With PBEsol, we obtain for TiAuAg (space group I4mm) (remark: without LO-TO splitting) a highest Γ-point phonon frequency of 231 cm^-1.